Q: What does DFT (r2SCAN) give for the (001) surface of Pb3CdRu4O14 (C2)?
A: The surface energy γ is 0.95 J m-2.

Q: What does DFT (r2SCAN) give for the monoclinic Tl3Sc5O12 (100) surface (Pm, #6)?
A: The surface energy γ is 1.32 J m-2.

Q: What does DFT (r2SCAN) give for the tetragonal Sr4GeTe2 (100) surface (I-42d, #122)?
A: The surface energy γ is 0.51 J m-2.

Task: estimate the DFT (r2SCAN) result for the (10-2) surface of Mg15NiSi16As32 (P2) (remark: may be polar).
Answer: surface energy γ 0.90 J m-2

Task: estimate the r²SCAN+rVV10 result for the tetragonal PdPtS2 (121) surface (P4_2/m, #84).
Answer: surface energy γ 1.19 J m-2

Task: estimate the r²SCAN+rVV10 result for the tetragonal TaS (112) surface (I4_1md, #109).
Answer: surface energy γ 1.22 J m-2

Task: estimate the DFT (r2SCAN) result for the (110) surface of MgCdPN3 (Pna21).
Answer: surface energy γ 1.65 J m-2

Q: What does DFT (r2SCAN) give for the trigonal MgPdWO6 (0001) surface (P312, #149)?
A: The surface energy γ is 0.72 J m-2.

Task: estimate the DFT (r2SCAN) result for the trigonal Hf5TlPbB8 (0001) surface (P3m1, #156).
Answer: surface energy γ 0.33 J m-2

Task: estimate the r²SCAN+U+rVV10 result for the (110) surface of TiVO4 (C2/m).
Answer: surface energy γ 0.95 J m-2

Q: What does DFT (r2SCAN) give for the (02-21) surface of Zr4Mn3Fe3Co2 (R-3m)?
A: The surface energy γ is 2.25 J m-2.

Q: What does DFT (r2SCAN) give for the cubic KBaScMoO6 (110) surface (F-43m, #216)?
A: The surface energy γ is 1.10 J m-2.

Task: estimate the DFT (r2SCAN) result for the (30-31) surface of ThCo5 (P6/mmm).
Answer: surface energy γ 1.84 J m-2

Task: estimate the r²SCAN+rVV10 result for the orthorhombic RaAg2GeS4 (010) surface (I222, #23).
Answer: surface energy γ 0.55 J m-2

Task: estimate the DFT (r2SCAN) result for the rhombohedral Pb2GaNbO6 (01-12) surface (R3, #146).
Answer: surface energy γ 0.92 J m-2

Q: What does r²SCAN+rVV10 give for the (0001) surface of CsScHf3Se8 (P-3m1) (remark: may be polar)?
A: The surface energy γ is 0.31 J m-2.